Task: estimate the r²SCAN result for rhombohedral Sn3Se4(0001) (R-3m) (remark: on (0001), C nearest to Se, O to Se and Sn).
Answer: energy of CO2's fragments side by side in r2SCAN 2.76 eV